r2SCAN predicts that Pt5Fe4Mg in P4/mmm, no. 123 has a calculated VBM–CBM gap of 0.00 eV.

r2SCAN gives Ru3MgY4 in P4/mmm, no. 123 a g(EF) of 0.52 per eV per atom.